| Compound | Case | Method | Remark | Result |
|---|---|---|---|---|
| the transition state of the gas-phase ligand exchange NiCl2 + Al(C2H5)3 → Ni(C2H5)Cl + Al(C2H5)2Cl | singlet path, step 2 of 2 | ωB97X-D3(BJ) | - | Ni-Cl distance (bond that the reaction breaks) 2.22 Å; Ni-Cl Mayer bond order (bond that the reaction breaks) 0.58; Al-C distance (bond that the reaction breaks) 2.91 Å; Al-C Mayer bond order (bond that the reaction breaks) 0.09; Ni-C distance (bond that the reaction forms) 1.90 Å; Ni-C Mayer bond order (bond that the reaction forms) 0.96 |
| NiCl<sub>2</sub> + SiCl<sub>2</sub> → Ni(SiCl<sub>3</sub>)Cl (insertion, gas phase) | - | ωB97X-D3(BJ) | an atom bridges the metal and another atom in the product | Ni-Cl distance (broken bond, in the product) 3.61 Å; Ni-Cl Mayer bond order (broken bond, in the product) 0.03; Ni-Si distance (new bond in the product) 2.06 Å; Ni-Si Mayer bond order (new bond in the product) 1.08; Si-Cl distance (new bond in the product) 2.01 Å; Si-Cl Mayer bond order (new bond in the product) 1.27 |